formula	case	functional	remark	result
BCl2(ads) → BCl(ads) + Cl(ads) on the Mo(111) surface	-	r2SCAN+rVV10//rev-vdW-DF2	the same calculation in rev-vdW-DF2 missed its lab check	activation barrier from the adsorbed reactant 0.10 eV
the reaction CCHCHCHCCH2CH2CO* → CCHCHCHCCHCH2CO* + H* on Rh(111)	-	rev-vdW-DF2	this method missed its lab check	activation barrier from the adsorbed reactant 0.67 eV
dissociation step *CCHCHCHC → *CHCHCHC + *C on the (10-11) facet of Ru	-	rev-vdW-DF2	this method missed its lab check	activation barrier from the adsorbed reactant 1.35 eV
SiH3SiHSiH3* → SiH3SiH* + SiH3* over Ni-terminated δ-Ni2Si (100) (b < a < c)	-	r2SCAN+rVV10//rev-vdW-DF2	the same calculation in rev-vdW-DF2 missed its lab check; a bond is so stretched that an adsorbate may be little more than its pieces; the barrier may be too low, as DFT didn't follow the whole path; only an estimate, as no saddle converged	activation barrier from the adsorbed reactant 0.43 eV
formation of cyclo[CCCCHCH]* and H* from cyclo[CCCHCHCH]* on the Sc/Si-terminated ScSi(010) slab (bulk axes c < a < b)	-	optB88-vdW//rev-vdW-DF2	the same calculation in rev-vdW-DF2 missed its lab check; the barrier may be too low, as DFT didn't follow the whole path	activation barrier from the adsorbed reactant 1.38 eV
splitting of adsorbed Al(CH3)2Cl into adsorbed Al(CH3)2 and one chlorine adatom on the Al-terminated (001) face of theta-phase CuAl2 precovered with copper at an areal density of 21.9 atoms/nm²	1.46 nm² cell	rev-vdW-DF2	this method missed its lab check on clean surfaces' barriers; the surface itself rearranges; the layer rearranges into a lower form than its reference; an adsorbed state may be short-lived; it may split as it lands; the layer has a lower arrangement that the search missed; the barrier may be too high, as the path starts above the reactants' lowest state; counts from the reactant's rearranged layer; the top may be too high, as its layer is in a higher form than the reactant's; the layer is metastable	activation barrier from the adsorbed reactant 0.79 eV
the reaction CH3NH2* → CH3* + NH2* on Si-terminated C54-TiSi2(111)	-	rev-vdW-DF2	this method missed its lab check	activation barrier from the adsorbed reactant 1.83 eV; energy of the transition state relative to the gas-phase reactant 0.97 eV
reaction Ni(iPr-amd)* → Ni* + iPr-amd* on Si-terminated NiSi2(111)	iPr-amd: N,N'-diisopropylacetamidinate	rev-vdW-DF2	this method missed its lab check; the surface itself rearranges; the barrier may be too low, as DFT didn't follow the whole path	activation barrier from the adsorbed reactant 1.52 eV